{"formula": "Co8Fe", "sg": "I4/mmm", "xc": "DFT-r2SCAN", "K0 [GPa]": 205}